| compound | symmetry | functional | heat of formation [eV/atom] |
|---|---|---|---|
| Rb2TlAuS2 | C2/c | r2SCAN+rVV10 | -0.8 |
| La5Pt2As | I4/mcm | GGA-PBE | -0.9 |